Simulation summary

Compound, Space group, Case, Functional, Remark, Result, lab value
2H-copper scandium oxide, -, -, LDA, -, directionally averaged hole effective mass (harmonic mean) 2.010 mₑ, -
hexagonal tungsten sulfide selenide (WSeS), "P-6m2, #187", 4:4 superlattice, optB88-vdW, -, directionally averaged hole effective mass (harmonic mean) 0.880 mₑ, -
triclinic ZrBr2Cl2, "P-1, #2", 1:1 superlattice, PBE+D3(BJ), doubtful, directionally averaged hole effective mass (harmonic mean) 1.448 mₑ, -
B1 lead monosulfide, -, -, LDA, doubtful: the gap is so narrow that the bands may be inverted, directionally averaged hole effective mass (harmonic mean) 0.109 mₑ, hole mass 0.1 m_e (approximate)
Ti2PdPtGeSi, Pmm2, 1 + 1 superlattice, GGA-PBE, -, directionally averaged hole effective mass (harmonic mean) 0.794 mₑ, -
Pb2HfTiN4, Cm, 1 + 1 superlattice, GGA-PBE, -, directionally averaged hole effective mass (harmonic mean) 0.734 mₑ, -
monoclinic Zn2Cd4Se3S3, "Pc, #7", 2:2 superlattice, GGA-PBEsol, -, directionally averaged hole effective mass (harmonic mean) 0.233 mₑ, -
monoclinic Zn2Mg2S3Se, "Cm, #8", 2:2 superlattice, r²SCAN, -, directionally averaged hole effective mass (harmonic mean) 0.532 mₑ, -
Li4TeSeO6, P1, 1 + 1 superlattice, WC, doubtful, directionally averaged hole effective mass (harmonic mean) 2.500 mₑ, -
Al3PSbAs, Pmm2, 1 + 1 superlattice, PBE+D3(BJ), -, directionally averaged hole effective mass (harmonic mean) 0.316 mₑ, -
tetragonal GaAlP2, "P-4m2, #115", 1:1 superlattice, GGA-PBE, -, directionally averaged hole effective mass (harmonic mean) 0.277 mₑ, -
Ge2SnSiO8, P1, 1 + 1 superlattice, RPBE, -, directionally averaged hole effective mass (harmonic mean) 3.734 mₑ, -
monoclinic SnHfCl8, "P2, #3", 1:1 superlattice, r²SCAN, doubtful, directionally averaged hole effective mass (harmonic mean) 2.368 mₑ, -
monoclinic SiGeN2O, "Cm, #8", 2:2 superlattice, RPBE, -, directionally averaged hole effective mass (harmonic mean) 2.832 mₑ, -
orthorhombic NbTaN2, "Pmm2, #25", 2:2 superlattice, GGA-PBE, doubtful, directionally averaged hole effective mass (harmonic mean) 0.183 mₑ, -
tetragonal In2HgCdSc2C4, "P-4m2, #115", 1:1 superlattice, GGA-PBE, doubtful: the gap is so narrow that the bands may be inverted, directionally averaged hole effective mass (harmonic mean) 0.888 mₑ, -
rhombohedral AlGaIn2O6, "R3, #146", -, vdW-DF-cx, -, directionally averaged hole effective mass (harmonic mean) 1.730 mₑ, -
tetragonal In2AgNaSe4, "I-4, #82", 1:1 superlattice, WC, -, directionally averaged hole effective mass (harmonic mean) 0.269 mₑ, -
orthorhombic InSc2N3, "Immm, #71", -, GGA-PBE, doubtful, directionally averaged hole effective mass (harmonic mean) 0.589 mₑ, -
Al2SbAs, P-4m2, 1 + 1 superlattice, GGA-PBEsol, -, "directionally averaged hole effective mass (harmonic mean) 0.174 mₑ; G_H 32.96 GPa; VRH Young's modulus 83.15 GPa; Poisson's ratio (Hill) 0.262; theoretical Vickers hardness (H_v, empirical model) 4.977 GPa; polycrystalline longitudinal sound velocity 5.115 km/s", -
h-ScN, P63/mmc, -, LDA (VWN), doubtful: the gap is so narrow that the bands may be inverted, directionally averaged hole effective mass (harmonic mean) 0.323 mₑ, -
rhombohedral SnCs2Br3Cl3, "R-3m, #166", 2:2 superlattice, r²SCAN, doubtful, directionally averaged hole effective mass (harmonic mean) 1.552 mₑ, -
trigonal Zn2SeS, "P3m1, #156", 4:4 superlattice, GGA-PBE, -, directionally averaged hole effective mass (harmonic mean) 0.358 mₑ, -
ferroelectric LiTaO3, R3c, -, RPBE, doubtful, directionally averaged hole effective mass (harmonic mean) 1.891 mₑ, -